Computed values

Within r²SCAN+rVV10, the band of the antisymmetric deformation of CH3 bonded to Mo and Si (mixed with the umbrella of CH3 bonded to Mo and Si; the lower in wavenumber of 2 such; 2 modes per cell) at the reacting site before the step F* + SiMe3* → SiMe3F (earlier: SiMe3F dissociates at its bond to F) on pristine Mo(110) (computational cell 1.1 nm² in area) is found to have a share of the assigned vibration in the band of 62 %. The band of the torsion of OH bonded to Si (mixed with the Hf-C stretch of CH3 bonded to Hf; one mode per cell) at the reacting site after the step O-H* + HfCp2Me2 → O-Hf(C5H5)2Me* + CH4 on α-cristobalite SiO2(101) with 4.9 single silanols per nm² (1.6 nm² cell) was studied in r²SCAN+rVV10 (remark: the product may have lower forms), where its share of the assigned vibration in the band equals 71 %. Within r²SCAN+rVV10, the band of the Ru-C stretch of CH bonded to two C and Ru (mixed with the antisymmetric Hf-O stretch of O bonded to three Hf and Ru; symmetric Hf-O stretch of O bonded to two Hf and Ru; one mode per cell) at the reacting site after the step O-H* + RuCp2 → O-Ru(C5H5)* + CpH on HfO$_2$($\bar{1}$11) (monoclinic, hydroxylated, terminal OH 2.3/nm², bridging OH 2.3/nm²) (computational cell 1.3 nm² in area) (remark: the product may have lower forms; less sure, as it couples to atoms that were held) is found to have a share of the assigned vibration in the band of 29 %. Within r²SCAN+rVV10, the band of the wag of NH2 bonded to Si (2 modes per cell) at the reacting site after the step N-H* + HfCl4 → N-HfCl3* + HCl on (2×1)-reconstructed Si(100) surface with each dimer capped by one NH$_2$ and one H and all NH$_2$ on the same side of the row (computational cell 1.2 nm² in area) (remark: the product may have lower forms) is found to have a share of the assigned vibration in the band of 78 %. Within r²SCAN+rVV10, the band of the Si-N stretch of NH2 bonded to Si (mixed with the antisymmetric Si-N stretch of NH bonded to two Si; 3 modes per cell) at the reacting site after the step N-H* + N-Hf(NH2)3* → (N)2Hf(NH2)2* + NH3 (earlier: HfCl4 binds at N-H and loses Cl as HCl, then NH3 replaces the grafted group's Cl with NH2, releasing HCl (three times)) on β-Si$_3$N$_4$(0001) (NH$_2$: 6.0 nm⁻², NH: 6.0 nm⁻²) (computational cell 1.5 nm² in area) (remark: the product may have lower forms; less sure, as it couples to atoms that were held) is found to have a share of the assigned vibration in the band of 40 %. Within r²SCAN+rVV10, the band of the skeletal bend at C bonded to O and Ru (mixed with the skeletal bend at Ru bonded to C and 9 Ru; 2 modes per cell) at the reacting site after the step CoCp(CO)2 → Co(C5H5)(CO)* + CO* on pristine Ru(0001) (computational cell 1.0 nm² in area) (remark: the product may have lower forms) is found to have a share of the assigned vibration in the band of 73 %.